Computed values

Within r2SCAN+rVV10, a surface Zn atom (bonded to 3 O, and to O of the adsorbate; 1.2 Å below the adsorbate-free surface's top heavy atom) beside the adsorbed product of the step O-InMe(dmp)* + H2O → O-In(OH)(dmp)* + CH4 (earlier: InMe2(dmp) binds at O-H and loses Me as CH4; dmp = 3-dimethylaminopropyl) on hydroxylated wurtzite ZnO(0001) (5.6 bridging OH/nm²) (coverage = 0.92/nm2) (remark: the slab has an unscreened polarization field; the product may have lower forms) is found to have a d_min(Zn–O) of 1.98 angstrom, a length of the longest zinc–oxygen bond of 2.02 angstrom and a r(Zn_surf–O_ads) of 2.02 angstrom.